Simulation summary

At the r2SCAN+rVV10 level, the etch step (*O)SiF3 + H2(g) → *OH + SiHF3(g) (H2 breaking the last Si-O back bond; once the site has reacted with 2 HF) on amorphous SiO2 with 4.1 OH per nm² (at the Si that starts bonded to F at 1.56, F at 1.57, F at 1.57 and O at 1.60 Å, whose 1.60 Å bond breaks, 1.45 nm² cell) (remark: one patch of a glass that a learned potential made; one site of one small amorphous model; the surface is metastable, as it has a lower form) shows a zero-point contribution to the activation barrier measured from the adsorbed reactant of 0.08 eV, a zero-point energy difference, transition state minus isolated reactants of 0.12 eV, a zero-point vibrational energy (ZPVE) correction to the pre-reaction adsorption energy of 0.03 eV and a ΔZPE of reaction (isolated reactants to isolated products) of 0.20 eV. According to r2SCAN+rVV10, the etch step (*Si)2(*SiH)SiF + HCl(g) → (*Si)(*SiH)SiClF + *SiH (HCl breaking the Si-Si back bond) on Si(100)-(2×1) passivated with one H per dimer atom (two per dimer) (cell area 1.18 nm²) has a zero-point energy contribution to the activation energy from the adsorbed state of -0.07 eV, a zero-point contribution to the energy of the transition state above the separated reactants of -0.03 eV, a ΔZPE_ads (before reaction) of 0.05 eV and a ZPE correction to the reaction energy (separated reactants → product) of 0.06 eV. At the r2SCAN+rVV10 level, the etch step (*Si)GeCl3 → *SiCl + GeCl2(g) (GeCl2 leaving; once the site has reacted with 2 Cl2) on Cl-terminated Si₀.₅Ge₀.₅(100)-(2×1) surface with one Cl per dimer atom (bonded neighbors of one Ge in the initial state: Cl (2.17 Å), Cl (2.17 Å), Cl (2.17 Å), Si (2.52 Å), lateral cell area 1.22 nm²) (remark: includes the strain of a crowded layer; one random arrangement of the alloy) shows a zero-point correction to the activation barrier (from an intermediate) of -0.02 eV and a ΔZPE of reaction with the products at infinite separation of -0.03 eV. At the r2SCAN+rVV10 level, the etch step *Al + *NH2 + HF(g) → *Al-F + NH3(g) (HF turning NH2 into NH3) on AlN(101̄0) surface with one NH₂ on every surface Al atom and one H on every surface N atom (in-plane cell area of 0.93 nm²) (remark: the saddle covers only a later part of the step) shows a zero-point correction to the activation barrier (from the start of the path) of 0.01 eV and a zero-point energy difference, transition state minus isolated reactants of 0.14 eV. At the r2SCAN+rVV10 level, the reaction GaCl3(g) → GaCl2* + Cl* (dissociative adsorption; the two halves go to opposite ends of two neighbouring dimers) at whichever two nearby dimer atoms give the lowest path (bare Ge and bare Ge) on clean (001) surface of germanium with 2×1 periodicity (surface supercell of 2.56 nm²) shows a ZPE contribution to the surface reaction barrier Ea, referenced to the adsorbed reactant of 0.00 eV, a zero-point vibrational contribution to the energy of the activated complex, relative to the separated reactants of 0.02 eV and a zero-point vibrational energy (ZPVE) correction to the adsorption energy of the reactant before it reacts of 0.03 eV. According to r2SCAN+rVV10, the reaction SiHCl3(g) → SiHCl2* + Cl* (dissociative adsorption) at two neighbouring top atoms (bare C and bare C) on otherwise H-covered 4H-SiC(000-1) (0.98 nm² cell) (remark: its electronic state is in doubt) has a ZPE contribution to the surface reaction barrier Ea, referenced to the adsorbed reactant of -0.03 eV and a zero-point vibrational contribution to the energy of the activated complex, relative to the separated reactants of -0.02 eV.